When Co$_{2}$Ge$_{3}$La$_{2}$PbSi$_{2}$ [Cm, no. 8] is calculated with HSE06 (remark: doubtful: it includes the strain energy of another functional's geometry), the energy relative to the C2 order is -1.276 meV/atom.

When Cu2ZnSnS2Se2 [P1] (P1 order with 67% unlike pairs) is calculated with r²SCAN, the energy relative to the C2 order is -3.181 meV/atom.

When As2SO2 [P1] (P1 order with 44% unlike pairs) is calculated with rev-vdW-DF2, the energy relative to the C2 order is -20.05 meV/atom.

When Li2Al2SeS3 [#42] (67% unlike-species pairs, P1 ordering) is calculated with optB88-vdW (remark: doubtful: it includes the strain energy of another functional's geometry), the energy relative to the C2 order is 18.43 meV/atom.

When BiSbTe2O7 [C2/m] is calculated with HSE06, the energy relative to the C2 order is 1.817 meV/atom.

We ran HSE06 on AlKSSe [P$\bar{1}$, no. 2] (P-1 order with 71% unlike pairs) and found that its energy relative to the C2 order is -0.940 meV/atom.

When Li$_{2}$PbS$_{2}$Se$_{2}$Sn [P$\bar{4}$2$_{1}$m, no. 113] is calculated with PBE0 (remark: doubtful: it includes the strain energy of another functional's geometry), the energy relative to the C2 order is -7.225 meV/atom.

When Au$_{2}$GeS$_{2}$Se$_{2}$Sr [P2$_{1}$2$_{1}$2, no. 18] (P21212 order with 54% unlike pairs) is calculated with WC (remark: doubtful: it includes the strain energy of another functional's geometry), the energy relative to the C2 order is -1.385 meV/atom.